| Crystal | Space group | Method | Volume [Å³ per atom] |
|---|---|---|---|
| Ge6As4SbP | Cm, monoclinic | PET-OMat-S+D3(BJ) (machine-learned potential) | 22.9 |
| Au4Co3Sc2 | Fmmm, orthorhombic | PBEsol | 15.3 |
| TiNbV | P4/nmm | PBEsol | 15.7 |
| AlW3Mo2 | Cm, monoclinic | HSE06 | 15.5 |
| GaNiZr | P-62m, hexagonal | PET-MAD-S 1.6 (machine-learned potential) | 15.6 |
| Zn4P2Sb3As3 | P1, triclinic | r2SCAN | 24.3 |
| LiRbCl2 | Cmcm, orthorhombic | PET-OMat-S+D3(BJ) (machine-learned potential) | 26.2 |
| CuSbS3 | C2/m | r2SCAN | 25.4 |
| Ga3AgCa | Fmm2, orthorhombic | PBEsol | 19.7 |
| Ga4In4SeSTe6 | Pm, monoclinic | PBEsol | 25.2 |
| PtNiV3 | Cmcm, orthorhombic | PET-OMat-S (machine-learned potential) | 13.2 |
| Mo3WSe4Te4 | Cm, monoclinic | r²SCAN+D3(BJ) | 22.8 |
| AlCuSrN | P4/nmm, tetragonal | PBEsol | 16.8 |
| TiTe4 | P4/mcc, tetragonal | PBEsol | 27.7 |
| GaCaAsO | P63mc, hexagonal | PBEsol | 18.6 |
| Hg4Si3GeS4 | Cm, monoclinic | r2SCAN | 24.1 |
| SnNb2Ti | F-43m, cubic | r2SCAN | 18.2 |
| ZnAu2CuBa4 | Cm, monoclinic | r2SCAN | 34.1 |
| Ga2AgAsTe2 | I-4m2, tetragonal | r2SCAN | 27.9 |
| Mo5Ta7W4 | P-43m, cubic | optB88-vdW | 16.7 |
| Zn2Cd3Se2Te3 | Imm2, orthorhombic | r²SCAN+rVV10 | 29.3 |
| CoMo6 | I4/mmm, tetragonal | MACE-MPA-0 (machine-learned potential) | 15.0 |
| Mo5Se8Te2 | Cm, monoclinic | rVV10 | 22.5 |
| Ni4NbTaZr2Ge8 | I4mm, tetragonal | PBEsol | 15.1 |
| AlIn3As4 | P-43m | PBEsol | 26.8 |
| FeIr5 | Cm | PBEsol | 13.7 |
| BiLaO2Se | P21/m, monoclinic | PBEsol | 20.7 |
| GeC2Sn3Si2 | P1, triclinic | PET-MAD-S 1.6 (machine-learned potential) | 19.3 |
| Pd5S | P-1, triclinic | PBEsol | 14.4 |
| delta-Ni2Al3 | - | EAM (force field) | 15.7 |
| Ru4NbY3 | P4/mmm, tetragonal | PET-OMat-S (machine-learned potential) | 18.8 |
| Cr6ScGe6 | P6/mmm, hexagonal | r²SCAN+rVV10 | 13.7 |